DFT results

Compound & System & Functional & Remark & Result \\
\hline
amorphous SiO2 surface with an OH density of 4.1 nm⁻² & etch step (*O)2SiF2 + HCl(g) → (*O)SiClF2 + *OH (HCl breaking the Si-O back bond; once the site has reacted with 1 HF), reactant-state bonds at one Si centre: r(Si–F) = 1.57/1.58 Å, r(Si–O) = 1.59/1.61 Å, cell area = 1.45 nm² & r2SCAN+rVV10 & one patch of a glass that a learned potential made; one site of one small amorphous model; the surface is metastable, as it has a lower form & new silicon–chlorine bond length in the product 2.02 angstrom; new oxygen–hydrogen bond length in the product 0.97 angstrom \\
amorphous InGaZnO4 of low density (5.53 g/cm³) & O atom (bonded to 1 In, 1 Ga and 2 Zn; 2.58 Å from the defect) at an O vacancy holding one H (charge +1; as H on metal; the missing O was bonded to 3 In and 1 Zn; nearest metals In at 1.8 Å, In at 2.5 Å, In at 2.8 Å, In at 2.9 Å and Zn at 3.0 Å) & LAK on r2SCAN geometries & such values missed their lab check; a learned potential made the glass & C_Q (e²qQ/h) of ¹⁷O 3.82 MHz \\
chlorinated monoclinic HfO2(-111), with 2.3 terminal Cl and 6.9 bridging Cl per nm² & surface O atom (bonded to 3 Hf; 2.8 Å below the surface's top heavy atom; one of 9 alike) & r2SCAN+rVV10 & - & d_min(O–Hf) 2.06 angstrom; length of the longest oxygen–hafnium bond 2.13 angstrom \\
clean Ru(0001) surface & C atom (bonded to 3 H and N; one of 8 alike) of intact adsorbed Hf(NMe2)4, θ = 0.99 nm⁻² & r2SCAN+rVV10 & - & d_min(C–H) 1.09 angstrom; length of the longest carbon–hydrogen bond 1.11 angstrom; C–N bond length 1.47 angstrom; height relative to the topmost heavy atom of the surface before adsorption 2.8 angstrom \\